First-principles data

V_O+H near the SiO2/relaxed Si0.5Ge0.5(001) interface, 0.0 Å into the a-SiO2 from interface 1 by HSE (remark: one site in one model; this method missed its lab check) → thermodynamic charge transition level ε(+1/-1) referenced to the Si0.5Ge0.5 valence band maximum 0.38 eV